First-principles data

crystal	case	functional	d(H–Cl) of the forming bond [Å]	Mayer bond order of the forming H-Cl bond
the transition state of the gas-phase protolysis MoCl2I3 + HI → MoClI4 + HCl	doublet path	ωB97X-D3(BJ)	1.70	0.31
the transition state of the gas-phase protolysis WCl5 + CH3CH2OH → W(CH3CH2O)Cl4 + HCl	doublet path	ωB97X-D3(BJ)	1.45	0.65